Simulation summary

InPt2Ba6 (C2/m, no. 12)
functional: DFT-r2SCAN
magnetisation: 0.021 T
spin polarisation at Fermi level: -9 %

Cr4MgS8 (F-43m, no. 216)
functional: DFT-r2SCAN
magnetisation: 0.48 T
spin polarisation at Fermi level: 100 %

NaPuVF6 (P-31c)
functional: r2SCAN+U
magnetisation: 0.70 T

GaRhMg (I4mm, no. 107)
functional: DFT-r2SCAN
magnetisation: 0.065 T
spin polarisation at Fermi level: 19 %

In6Ge2IrO8 (Fm-3m, no. 225)
functional: DFT-r2SCAN
magnetisation: 0.029 T
spin polarisation at Fermi level: 56 %

MgCrTiP3O12 (R3c, no. 161)
functional: r2SCAN+U
magnetisation: 0.16 T

Nb8O3(PO4)(P2O7)7 (P1)
functional: DFT-r2SCAN
magnetisation: 0.033 T

MnCrAs2 (Pnnm, no. 58)
functional: DFT-r2SCAN
magnetisation: 1.14 T
spin polarisation at Fermi level: 11 %

MoKCsF6 (P-31c, no. 163)
functional: r2SCAN+U
magnetisation: 0.11 T

Ce4C2IBr4 (C2/m, no. 12)
functional: r2SCAN+rVV10
magnetisation: 0.010 T
spin polarisation at Fermi level: 27 %

UKS2 (R-3m, no. 166)
functional: r2SCAN+rVV10
magnetisation: 0.33 T
spin polarisation at Fermi level: 100 %

Pd2Rh2Ni (P-3m1, no. 164)
functional: DFT-r2SCAN
magnetisation: 0.57 T
spin polarisation at Fermi level: -19 %

Zn4Ni15Ti (P4/mmm, no. 123)
functional: DFT-r2SCAN
magnetisation: 0.31 T
spin polarisation at Fermi level: -62 %

Cr5Se8 (C2/m)
functional: DFT-r2SCAN
magnetisation: 0.55 T
spin polarisation at Fermi level: 96 %

Ni5MnAs (P4/mmm, no. 123)
functional: DFT-r2SCAN
magnetisation: 0.68 T
spin polarisation at Fermi level: -20 %

Nb2CoMg2O8 (C2/c, no. 15)
functional: r2SCAN+U
magnetisation: 0.24 T

PbMn3(BO3)4 (R32)
functional: r2SCAN+U
magnetisation: 0.63 T
spin polarisation at Fermi level: 100 %

Co9EuSi2 (I41/amd, no. 141)
functional: DFT-r2SCAN
magnetisation: 0.46 T
spin polarisation at Fermi level: -50 %

Cu3S2 (P-421m, no. 113)
functional: DFT-r2SCAN
magnetisation: 0.10 T
spin polarisation at Fermi level: -40 %

ScMnFe4 (F-43m)
functional: DFT-r2SCAN
magnetisation: 1.80 T
spin polarisation at Fermi level: -74 %

ZrCu2TlF8 (C2/m, no. 12)
functional: DFT-r2SCAN
magnetisation: 0.060 T
spin polarisation at Fermi level: -100 %

PaPoO (P4/nmm, no. 129)
functional: r2SCAN+rVV10
magnetisation: 0.17 T
spin polarisation at Fermi level: 100 %

Np2O2Cl4F (C2/m, no. 12)
functional: r2SCAN+U
magnetisation: 0.28 T

Ga2Sc6C (P4/mmm, no. 123)
functional: DFT-r2SCAN
magnetisation: 0.12 T
spin polarisation at Fermi level: 66 %

ThAs (Pm-3m)
functional: DFT-r2SCAN
magnetisation: 0.14 T
spin polarisation at Fermi level: 4 %

CrGaPtO6 (P42nm, no. 102)
functional: DFT-r2SCAN
magnetisation: 0.13 T
spin polarisation at Fermi level: 100 %

SnTiCsBr6 (C2, no. 5)
functional: r2SCAN+U+rVV10
magnetisation: 0.034 T

Ti5O8 (P1, no. 1)
functional: r2SCAN+U
magnetisation: 0.22 T

Mn6Ge2B (P-62m)
functional: DFT-r2SCAN
magnetisation: 1.90 T
spin polarisation at Fermi level: -40 %

MoRbBr6 (C2/c, no. 15)
functional: r2SCAN+U+rVV10
magnetisation: 0.045 T

ZnIrMnTi (F-43m, no. 216)
functional: DFT-r2SCAN
magnetisation: 0.76 T
spin polarisation at Fermi level: -15 %

Mn6SbO12 (R-3, no. 148)
functional: r2SCAN+U
magnetisation: 1.34 T
spin polarisation at Fermi level: 100 %